According to r2SCAN on r2SCAN+rVV10 geometries, a C atom (bonded to 2 H, N and C; one of 2 alike) of intact adsorbed HNEt2 on clean α-Al2O3(0001) surface (0.73 nm⁻² coverage) has a Bader charge of C (ground state) of 0.32 e, a Bader charge of C (with the core hole, counting its charge) of -0.77 e, an adsorbate's gain of Bader electrons with the core hole (which overstates the charge transfer) of 0.08 and a range of the initial-state C 1s shifts over the like atoms (highest less lowest) of 0.05 eV.
At the r2SCAN on r2SCAN+rVV10 geometries level, a C atom (in C8H10O2Ru; bonded to 2 H, C and Ru; one of 2 alike) of the adsorbed product of the step Ru(dmbd)(CO)3 → Ru(dmbd)(CO)2* + CO (dmbd = 2,3-dimethylbutadiene) on hydroxylated (-111) face of monoclinic-phase HfO2 bearing 2.3 terminal and 2.3 bridging OH groups per square nanometer (0.76 nm⁻² coverage) (remark: the product may have lower forms) shows a Bader charge of C (ground state) of -0.22 e, a Bader charge of C (with the core hole, counting its charge) of -1.21 e, an adsorbate's gain of Bader electrons with the core hole (which overstates the charge transfer) of 0.11 and a range of the initial-state C 1s shifts over the like atoms (highest less lowest) of 0.22 eV.
According to r2SCAN on r2SCAN+rVV10 geometries, a C atom (in C10H10La; bonded to H, 2 C and La; one of 10 alike) of reacted LaCp3 (split into C10H10La (on Cu) and C5H5 (on Cu)) on uncovered (111) face of copper (1.14 nm⁻² coverage) (remark: other products may be lower) has a Bader charge of C (ground state) of -0.18 e and a range of the initial-state C 1s shifts over the like atoms (highest less lowest) of 0.12 eV.
At the r2SCAN on r2SCAN+rVV10 geometries level, a C atom (bonded to 3 H and C; 1.1 Å above the adsorbate-free surface's top heavy atom; one of 2 alike) of intact adsorbed SiH2(NEt2)2 on dried amorphous SiO2 substrate with exposed, strained silicon sites and 1.4 × 10¹⁴ free OH groups per cm² (0.69 nm⁻² coverage) (remark: one small patch, and a learned potential made the glass; the surface is metastable, as it has a lower form; at best metastable, as a reacted form is lower) shows a Bader charge of C (ground state) of -0.07 e, a Bader charge of C (with the core hole, counting its charge) of -1.11 e and an adsorbate's gain of Bader electrons with the core hole (which overstates the charge transfer) of 0.05.
According to r2SCAN on r2SCAN+rVV10 geometries, a C atom (bonded to 3 H and C; 1.9 Å above the adsorbate-free surface's top heavy atom; one of 2 alike) of intact adsorbed SiH3(NiPr2) on beta-Si3N4 (0001) (clean surface) (0.67 nm⁻² coverage) (remark: the surface is metastable, as it has a lower form; at best metastable, as a reacted form is lower) has a Bader charge of C (ground state) of -0.13 e, a Bader charge of C (with the core hole, counting its charge) of -1.18 e, an adsorbate's gain of Bader electrons with the core hole (which overstates the charge transfer) of 0.17 and a range of the initial-state C 1s shifts over the like atoms (highest less lowest) of 0.06 eV.
According to r2SCAN on r2SCAN+rVV10 geometries, a C atom (bonded to 2 H, N and C; C-N 1.47 Å, C-C 1.53 Å; one of 3 alike) of intact adsorbed Zr(NEtMe)4 on uncovered (0001) face of ruthenium (0.63 nm⁻² coverage) has a Bader charge of C (ground state) of 0.33 e, a Bader charge of C (with the core hole, counting its charge) of -0.75 e, an adsorbate's gain of Bader electrons with the core hole (which overstates the charge transfer) of 0.57 and a range of the initial-state C 1s shifts over the like atoms (highest less lowest) of 0.07 eV.